First-principles data

Crystal  Space group  System  Theory  Remark  Result
Al5InP3As3  Cm  (010) surface, 6.0 Å film  PBEsol  -  ionization energy 5.49 eV
zinc-blende GaBi  F-43m  (110) surface, 4.5 Å film  vdW-DF-cx  -  calculated smallest direct gap 1.062 eV
rock-salt thorium mononitride  Fm-3m  -  PBEsol  -  calculated band gap 0.00 eV
α-silicon nitride  P31c  substitutional B on the Si site (B_Si) (site 2 of 2), 1-in-12 replacement  PBE  -  substitution energy 2.63 eV
stannous fluoride  P4_12_12  (001) surface, slab thickness = 19.3 Å  PBE  -  mean distance to the nearest neighbour 2.106 Å; distance between the film's outermost nuclei 17.16 Å; shortest distance between two atoms 2.092 Å
BiSbSeTe2  R3m  ultrathin sheet, 2-layer  rSCAN  -  calculated smallest direct gap 0.642 eV
In5GaSe6  -  ultrathin sheet  PBEsol  doubtful  electron affinity 4.62 eV
Cd5HgS3Te3  P3m1  substitutional Sb on the Te site (Sb_Te) (site 2 of 3), 1-in-9 replacement  r2SCAN  doubtful: the moment doesn't fit the electron count, so bands are partly filled on this k-mesh  net spin moment of the cell 0.556 μB; largest spin moment on one atom 0.116 μB